Calculated properties

Au3Ti (space group Fmmm) by WC → density of states within about 0.4 eV of the Fermi level 0.726 states/eV per atom
ordered SnS0.2Se0.6Te0.2 (space group R3m) by PET-OMat-S (machine-learned potential) → elastic constant C44 14.82 GPa, Poisson's ratio (Hill average) 0.320, longitudinal speed of sound in a polycrystal 2.869 km/s, transverse speed of sound in a polycrystal 1.476 km/s, elastic Debye temperature 161.4 K
ZnPdRhHf (space group I-4m2) by r²SCAN → volume 15.5 Å³/atom
Al3PtNb2 (space group P63/mmc) by vdW-DF-cx → volume 15.6 Å³/atom
Ag2MnPbTe4 (space group I-42m) by SevenNet-l3i5 (machine-learned potential) → bulk modulus 32 GPa
AlPt (space group C2/m) by HSE06 (remark: doubtful: it includes the strain energy of another functional's geometry) → formation energy -1.16 eV/atom [experimental value: AlPt (P213): formation enthalpy -47.95 kcal/mol, or -1.04 eV/atom (298 K)]
InCd2AgS4 (space group I-42m), -4.5% equibiaxial strain in (001), other strain components zero by LDA → calculated band gap 0.64 eV
GaAl2As3 (space group I-4m2), -2% uniaxial strain along [001] by r²SCAN → energy relative to the unstrained cell 2.336 meV/atom, uniaxial stress, positive in tension -1.581 GPa